{"formula": "La4ZrN4", "sg": "R-3m", "xc": "r²SCAN+rVV10", "mean Bader charge (La) [e]": 1.27, "mean Bader charge (Zr) [e]": 2.16, "mean Bader charge (N) [e]": -1.82}